Computed values

Sr2Ag3Au in Cm by r2SCAN => volume 25 Å³ per atom
CaMg2VF8 in Cmmm by r²SCAN+U => net magnetic moment 0.2 μB per atom
Mg3Al in P63/mmc by r2SCAN (remark: metallic, and in good metals electrons carry most of the heat) => bulk over shear modulus 2.53, longitudinal sound speed 6.06 km/s, transverse sound speed 3.08 km/s, mean sound speed 3.45 km/s, Debye temperature 375 K, minimum lattice thermal conductivity 0.90 W/(m K)
BaAuP in Cmcm by r²SCAN+rVV10 => volume 27 Å³ per atom
Pd3Ag7 in C2/m by r2SCAN => elastic constant (C46) 8.3 GPa
CsBr2F11 in I4/mcm by HSE06 => theoretical least direct gap 4.44 eV, theoretical band gap with spin-orbit coupling 4.40 eV
CeCr(PO4)2 in P-3 by r²SCAN+U => bulk modulus 70 GPa
Hf3Pt2AuZn3 in P-62m by r2SCAN => states at the Fermi level 0.59 per eV per atom
CeCoSi2 in Cmcm by r2SCAN => resistivity times mean free path along worst axis 55.1 ×10⁻¹⁶ Ω m²
Cu9Au2Zn in P4/mmm by r2SCAN => states at the Fermi level per eV per atom of its element (Cu 3d) 0.095, states at the Fermi level per eV per atom of its element (Au 5d) 0.086, states at the Fermi level per eV per atom of its element (Zn 3d) 0.009
CuNiMnSe3 in P21/m by r²SCAN+rVV10 => magnetisation 0.25 T, spin polarisation at Fermi level 52 %
CaCo2As2 in I4/mmm by r2SCAN => mean Bader basin volume (Ca) 13.2 Å³, mean Bader basin volume (Co) 13.1 Å³, mean Bader basin volume (As) 20.8 Å³